Cd3HgS3Se [Cm], Au substituting for Hg, 1 in 4; LDA (remark: doubtful: it includes the strain energy of another functional's geometry); substitution energy E$_{sub}$: 1.4 eV
SrSi2-type barium disilicide, Nb atom occupying a Si lattice site, 1 in 16; vdW-DF2 (remark: doubtful: it includes the strain energy of another functional's geometry); substitution energy E$_{sub}$: 1.6 eV
Cu$_{3}$AsS$_{4}$ [No. 215], Te atom occupying a S lattice site, 1 in 16; PET-OMAD-S (machine-learned potential); substitution energy E$_{sub}$: 0.7 eV
ZrPtZn$_{2}$ intermetallic [No. 216], Al atom occupying a Zn lattice site (next to 4 Pt and 4 Zn), 1 in 16; PET-OMat-S (machine-learned potential); substitution energy E$_{sub}$: -0.6 eV
Ba2Zn2Al [C2/m], Li substituting for Zn (9-fold site), 1 in 12; BEEF-vdW (remark: doubtful: it includes the strain energy of another functional's geometry); substitution energy E$_{sub}$: 0.4 eV
fergusonite lutetium niobate [No. 15], Bi atom occupying a Nb lattice site, 1 in 4; N12; substitution energy E$_{sub}$: 7.0 eV
Pd2SeS3 [P21], Bi substituting for Se, 1 in 4; MS0 (remark: doubtful: it includes the strain energy of another functional's geometry); substitution energy E$_{sub}$: 1.1 eV
Mo3Al2C [P4132], O substituting for C, 1 in 4; r2SCAN+D3(BJ); substitution energy E$_{sub}$: -1.5 eV